DFT results

Task: estimate the DD-PBE0 on HSE06 geometries result for Cu on Zn's site next to interstitial Li in wurtzite ZnO (P63mc) (charge +1, spin 1/2, about C1 symmetry).
Answer: net spin on all the Cu atoms 0.76 electrons, net spin on all the Li atoms 0.00 electrons, net spin on all the O atoms 0.23 electrons and net spin on all the Zn atoms 0.01 electrons